Simulation summary

TbNiGeH2 (P63/mmc); r2SCAN (remark: 4f moments left out); magnetic moment: 0.00 μB per atom
Dy3PbC (Pm-3m); r2SCAN, with independent particles; film's extinction coefficient k at 365 nm: 2.30; film's refractive index n at 365 nm: 3.35
Ru2ZnGa4Ge (P42/m), temperature: 300; derived from AMSET without the carriers' screening of phonons (r2SCAN's bands fitted to HSE06's, with spin-orbit coupling), and from the phonons' Boltzmann equation (r2SCAN); peak figure of merit with holes at 600 K for the lattice scaled from 300 K: 0.7
Lu3HfTe4 (Pm-3m); r2SCAN+rVV10; shear modulus: 25 GPa; Young's modulus: 68 GPa
Cu3GeS4 (P-43m); r2SCAN+rVV10, with independent particles; film's extinction coefficient k at 193 nm: 1.61; film's refractive index n at 193 nm: 2.29
MgW6O12 (R3), temperature: 300; r2SCAN; lattice thermal conductivity along c at 300 K by the Boltzmann equation in r2SCAN: 15.21 W/(m K)
AlB2 (P6/mmm); r2SCAN, quasi-harmonic to first order; mean linear thermal expansion at 300 K by r2SCAN: 10.3 10⁻⁶/K; mean linear thermal expansion from 300 to 1000 K by r2SCAN: 13.0 10⁻⁶/K; mean Grüneisen parameter at 300 K by r2SCAN: 1.78; thermal pressure coefficient at 300 K by r2SCAN: 5.54 MPa/K
Rb5AlO4 (Pnma); r2SCAN; magnetic moment: 0.00 μB per atom
Mg4InGa3Sb4Se4 (Pm), donors: 5, acceptors: 5, bias: 0.3; Kwant, on bands from HSE06 with spin-orbit coupling; tunnelling current at a reverse bias of 0.3 V: 4.6 log₁₀ of A/cm²; tunnelling resistance at zero bias: -4.1 log₁₀ of Ω cm²; peak forward tunnelling current: 2.3 log₁₀ of A/cm²
Ba4MgGe2N6 (Fddd), (011) surface; r2SCAN; surface energy: 0.56 J/m²
TiNb2 (Fmmm); r2SCAN+rVV10; largest atomic moment: 0.52 μB; magnetisation: 0.00 T; size of the spin polarisation at Fermi level: 0.00 %; lead of parallel spins over the best other order: -8 meV per magnetic atom
TiBeSi (P63/mmc); r2SCAN; shear modulus: 110 GPa; Young's modulus: 263 GPa
Ti (R-3m), spin-orbit: if heavy; linear response in r2SCAN; electron-phonon coupling λ: 0.86; vs observed: Ti (P63/mmc): electron–phonon coupling constant 0.38 (by McMillan's formula, from Tc and Debye temperature, mu* = 0.13)
CaBe2N2 (I4/mcm); r2SCAN; shear modulus: 70 GPa; Young's modulus: 176 GPa
CsZnAlAs2 (I-4m2); r2SCAN; shear modulus: 23 GPa; Young's modulus: 57 GPa
CuCdGaS3 (Cm); HSE06; formation energy: -0.72 eV per atom
W4Re2CN (P-6m2); r2SCAN; magnetic moment: 0.00 μB per atom
In6GaSnO12 (R-3); r2SCAN; bulk modulus: 163 GPa
Pt2VO6 (I4/m); r2SCAN+U; bulk modulus: 135 GPa
LiTl2CoF6 (Fm-3m); r2SCAN (remark: the magnetic order is undecided); magnetic moment: 0.40 μB per atom
MnVO3 (Cc); r2SCAN+U; magnetic moment: 0.00 μB per atom
Mg3Si5As6 (R3); r2SCANh; magnetic moment: 0.00 μB per atom
Pd4Cu3H3 (I4mm); r2SCAN+rVV10; density: 10.26 g/cm³; energy above competing phases: 26 meV/atom; cohesive energy: 3.80 eV/atom; states at Fermi level: 0.22 per eV per atom
Pt2SeS (P-4m2); HSE06; calculated band gap: 1.43 eV
Cu4S5 (I-42m); r2SCAN+rVV10; density: 4.98 g/cm³; energy above competing phases: 148 meV/atom; cohesive energy: 3.66 eV/atom; states at Fermi level: 0.71 per eV per atom
Li2SnO3 (C2/m); r2SCAN+rVV10; volume: 9.8 Å³ per atom
FeNi2Pt (P4/mmm); r2SCAN; density: 12.47 g/cm³; energy above competing phases: -21 meV/atom; cohesive energy: 5.16 eV/atom; states at Fermi level: 0.55 per eV per atom
LiMg3Pd3GeSb2 (Imm2); r2SCAN+rVV10; bulk modulus: 91 GPa
TiFeSb (F-43m); r2SCAN; shear modulus: 65 GPa; Young's modulus: 160 GPa
Na4NiRuO6 (C2); Boltzmann equation in r2SCAN+U (remark: without scattering by spins); ratio of the best direction's lattice thermal conductivity to the worst's at 300 K by the Boltzmann equation in r2SCAN+U: 1.39; lattice thermal conductivity in its worst direction at 300 K by the Boltzmann equation in r2SCAN+U: 3.24 W/(m K); mean lattice thermal conductivity in r2SCAN+U at 300 K: 3.75 W/(m K)
SrBe3O4 (P-62c); HSE06; calculated band gap: 5.73 eV
DyFeB4 (Pbam); r2SCAN (remark: 4f moments left out; the magnetic order is undecided); magnetic moment: 0.00 μB per atom